First-principles data

According to HSE06 hybrid DFT, Zn2Sn2BiAsSb2 [P1, #1] (remark: doubtful: it includes the strain energy of another functional's geometry) has a mixing energy relative to ZnSnAsSb and ZnSnBiSb in the Cc structure of 8.667 meV atom⁻¹.